When the reactant adduct in the vapor-phase protolysis step Sn(OH)Cl + H2O → Sn(OH)2 + HCl (in the singlet electronic state) is calculated with PW6B95-D3(BJ)//ωB97X-D3(BJ) (remark: not checked against measurements), the ΔH(298 K) relative to separated reactants is -50.5 kJ mol⁻¹.

When the product complex of the gas-phase ligand exchange Sb(N(CH3)2)3 + SiH2Cl2 → Sb(N(CH3)2)2Cl + SiH2ClN(CH3)2 (in the singlet electronic state) is calculated with PBE0-D3(BJ)//ωB97X-D3(BJ) (remark: not checked against measurements), the ΔH(298 K) relative to separated reactants is -88.3 kJ mol⁻¹.